We ran PBE+D3(BJ) on In4P2AsSb in P-4m2 ((001) in-plane biaxial strain of -1.5%) and found that its frequency of the lowest Γ-point optical mode (negative values denote imaginary frequencies) is 46.22 cm^-1.

When CuGaS2 in P4/mmm is calculated with CHGNet 0.3.0 (machine-learned potential), the frequency of the lowest Γ-point optical mode (negative values denote imaginary frequencies) is -151.0 cm^-1.

When Li4Rh2HgPb in R3m is calculated with MACE-MPA-0 (machine-learned potential), the frequency of the lowest Γ-point optical mode (negative values denote imaginary frequencies) is 43.44 cm^-1.

When Ba3LaAs2 in Immm is calculated with MACE-MPA-0 (machine-learned potential), the frequency of the lowest Γ-point optical mode (negative values denote imaginary frequencies) is 38.25 cm^-1.

We ran WC on Ge2SiC in Pmm2 and found that its frequency of the lowest Γ-point optical mode (negative values denote imaginary frequencies) is 129.0 cm^-1.

When Mg6TeSO12 in R-3 is calculated with SevenNet-l3i5 (machine-learned potential), the frequency of the lowest Γ-point optical mode (negative values denote imaginary frequencies) is 95.06 cm^-1.

When Al2Cu in I4/mmm (at 3 GPa) is calculated with GGA-PBEsol, the frequency of the lowest Γ-point optical mode (negative values denote imaginary frequencies) is 175.5 cm^-1.

We ran AM05 on B2 SiRu ((001) in-plane biaxial strain of +0.8%) and found that its frequency of the lowest Γ-point optical mode (negative values denote imaginary frequencies) is 239.0 cm^-1.

We ran GGA-PBE on ZnGeN2 in P3m1 (under uniaxial strain of +2.4% in the [11-20] direction) and found that its frequency of the lowest Γ-point optical mode (negative values denote imaginary frequencies) is 118.1 cm^-1.

We ran GGA-PBEsol on SrPbSn2O6 in Pmm2 and found that its frequency of the lowest Γ-point optical mode (negative values denote imaginary frequencies) is 48.70 cm^-1.

When In4AlP5 in Cm is calculated with PET-OMAD-S (machine-learned potential), the frequency of the lowest Γ-point optical mode (negative values denote imaginary frequencies) is 60.52 cm^-1.

When CaF2-type PtGa2 is calculated with PET-OMAD-S (machine-learned potential), the frequency of the lowest Γ-point optical mode (negative values denote imaginary frequencies) is 169.4 cm^-1.